SiC (space group P63mc), 6H polytype, in shear on (0001) along [2-1-10], other stresses relaxed | r²SCAN | separation of the silicon–carbon neighbours most extended by the load when sheared to 0% strain: 1.884 Å | separation of the silicon–carbon neighbours most extended by the load when sheared to 1.4% strain: 1.888 Å | separation of the silicon–carbon neighbours most extended by the load when sheared to 3.5% strain: 1.895 Å | separation of the silicon–carbon neighbours most extended by the load when sheared to 7% strain: 1.907 Å | separation of the silicon–carbon neighbours most extended by the load when sheared to 10.5% strain: 1.920 Å | separation of the silicon–carbon neighbours most extended by the load when sheared to 14% strain: 1.934 Å